Simulation summary

At the r2SCAN+rVV10 level, Hf2Se3 (hafnium selenide) in P63/mmc shows a V/N of 23.4 Å^3/atom.

At the r2SCAN level, KTi8O8N4 in P-3m1 shows a V/N of 13.1 Å^3/atom.

At the r2SCAN level, intermetallic Ta2MnCo3 in R-3m shows a density of 12.81 g/cc, a ΔE vs. competing phases of 139 meV atom⁻¹, a crystal binding energy relative to isolated atoms of 5.64 eV atom⁻¹ and a Fermi-level density of states of 1.05 per eV per atom.

At the r2SCAN+rVV10 level, Cs3B11CH2 in I4mm shows a G of 31 GPa and an elastic modulus (E) of 80 GPa.